According to r2SCAN, an O atom (bonded to 2 Ga and 1 Zn; 2.75 Å from the defect) at interstitial H (charge -1; as a hydroxyl; nearest metals Ga at 2.5 Å, Ga at 2.5 Å, Zn at 2.6 Å, Zn at 3.0 Å and In at 3.3 Å) in amorphous InGaZnO4 (remark: such values missed their lab check; a learned potential made the glass; it may ionize in a larger cell; metals trap two of the electrons, and in HSE06 such forms are almost never as stable as charge +1; includes a lasting rearrangement of the glass) has an electric quadrupole coupling constant C_Q of the O-17 nucleus of 5.88 MHz and an asymmetry parameter of the nuclear quadrupole interaction of 0.39.